{"formula": "gaseous RhI2⁺", "case": "triplet, rearranged, cation of: rhodium diiodide", "xc": "ωB97X-D3(BJ)", "shortest rhodium–iodine distance [Å]": 2.653, "θ(I–Rh–I) [degrees]": 61}